First-principles data

Within LDA, BeP2 [P21/c] (+1% biaxial strain in the (010) plane, other dimensions held) is found to have a theoretical direct gap E<sub>g</sub>,dir of 1.067 eV.
TaMo3 [Immm] was studied in r²SCAN, where its atomic volume equals 16.2 Å^3/atom.
Within PBE0, ordered InP<sub>0.8</sub>Sb<sub>0.2</sub> [I-4m2] (+0.75% uniaxial strain along [001]) is found to have a theoretical bandgap energy of 1.26 eV.
Within r²SCAN, Sn<sub>3</sub>Si<sub>6</sub>C [Imm2] (+0.5% biaxial strain in the (001) plane) is found to have a lattice constant a of 3.926 angstrom, a unit cell dimension b of 3.948 angstrom, a unit-cell parameter c of 28.23 angstrom, a crystallographic density D<sub>x</sub> of 4.073 g/cc, an average nearest-neighbour interatomic distance of 2.350 angstrom and a distance from tin to the closest atom in its first coordination shell of 2.309 angstrom.
guanajuatite (Bi<sub>2</sub>Se<sub>3</sub>) (+0.75% biaxial strain in the (001) plane) was studied in PBEsol, where its E<sub>strained</sub> − E<sub>unstrained</sub> equals 0.521 meV/atom and its ⟨σ<sub>∥</sub>⟩ (tension positive) equals 0.425 GPa.
VNi [Pmma] was studied in r2SCAN+rVV10, where its average DOS within approximately ±0.4 eV of the Fermi level equals 0.904 states/eV per atom and its relative energy E<sub>rel</sub> vs. the CsCl-type polymorph equals -136.7 meV/atom.
Ta2CrCu [P4/mmm] was studied in HISS, where its theoretical bandgap energy equals 0.00 eV.
Within MACE-MPA-0 (machine-learned potential), V<sub>4</sub>C<sub>2</sub>SnPb [P-6m2] is found to have a Voigt–Reuss–Hill shear modulus of 50.80 GPa, a Young's modulus (Voigt–Reuss–Hill average) of 133.9 GPa, a stiffness matrix element C11 of 245.5 GPa, a stiffness matrix element C12 of 97.33 GPa, a stiffness matrix element C13 of 63.55 GPa and a stiffness matrix element C33 of 184.7 GPa.
Within r²SCAN, MnHfF<sub>6</sub> [R-3] (remark: doubtful: it includes the strain energy of another functional's geometry) is found to have a ΔH<sub>f</sub> of -3.59 eV/atom.
Within r²SCAN, triclinic CaGe<sub>2</sub>O<sub>5</sub> (+3% biaxial strain in the (010) plane, other dimensions held) is found to have a theoretical bandgap energy of 2.72 eV.
Within PBEsol, KPdF<sub>6</sub> [R-3m] (-1.2% uniaxial strain along [1-100]) is found to have a theoretical bandgap energy of 0.00 eV.
Nb<sub>3</sub>S<sub>4</sub>Se<sub>2</sub> [P3m1] (on the lattice of Re3S4Se2) was studied in LDA, where its theoretical bandgap energy equals 0.00 eV.
Within HSE06, W<sub>2</sub>N<sub>3</sub>Cl<sub>3</sub> [Pm] (remark: doubtful: it includes the strain energy of another functional's geometry) is found to have a ΔH<sub>f</sub> of -0.28 eV/atom.
Within HSE06, Cu<sub>2</sub>CdGeS<sub>2</sub>Te<sub>2</sub> [Fmm2] (+1.5% uniaxial strain along [001]) is found to have a lattice constant a of 8.176 angstrom, a unit cell dimension b of 8.327 angstrom, a unit-cell parameter c of 11.46 angstrom, a crystallographic density D<sub>x</sub> of 5.376 g/cc, an average nearest-neighbour interatomic distance of 2.418 angstrom and a distance from cadmium to the closest atom in its first coordination shell of 2.634 angstrom.
Within rVV10, NbSSe [R3m] is found to have a stiffness matrix element C33 of 51.18 GPa, a stiffness matrix element C44 of 7.42 GPa and a Poisson's ratio (Voigt–Reuss–Hill average) of 0.296.
Zn<sub>2</sub>V<sub>3</sub>MnO<sub>8</sub> [R-3m] (-1.5% biaxial strain in the (0001) plane) was studied in HSE06, where its largest local magnetic moment (spin contribution) equals 4.017 μB.